Simulation summary

Within HSE06+D3, rhombohedral tellurium disulfide (TeS2) [No. 166] (-3% (0001) biaxial strain) is found to have a strain along the (0001) plane normal of 1.542 %.